{"compound": "Si4O5N2 on Si(001)", "system": "model's only Si atom bonded to two N and two Si in the Si in a stack", "method": "PBEsol on HSE06 geometries", "remark": "atoms' shifts narrowly missed their lab check; one small model of the interface; the frozen core made Si's shifts 12% too large in test molecules", "initial-state Si 2p binding-energy shift (relative to the mean line inside the Si) [eV]": 0.64}
{"compound": "1.5% biaxially compressed SiO2/Si(001)", "system": "model's only Si atom bonded to three O and one H in the amorphous SiO2 in a stack", "method": "PBEsol on HSE06 geometries", "remark": "atoms' shifts narrowly missed their lab check; one small model of the interface; the frozen core made Si's shifts 12% too large in test molecules; includes this model's interface dipole", "initial-state Si 2p binding-energy shift (relative to the mean line inside the Si) [eV]": 1.07}
{"compound": "Si0.75Ge0.25(001)/SiO2 heterostructure with the Si0.75Ge0.25 epitaxially strained to Si", "system": "model's only Si atom bonded to three O and one H in the amorphous SiO2 in a stack", "method": "PBEsol on HSE06 geometries", "remark": "atoms' shifts narrowly missed their lab check; one small model of the interface; the alloy is an ordered stand-in; the frozen core made Si's shifts 12% too large in test molecules; includes this model's interface dipole", "initial-state Si 2p binding-energy shift (relative to the mean line inside the Si0.75Ge0.25) [eV]": 1.08}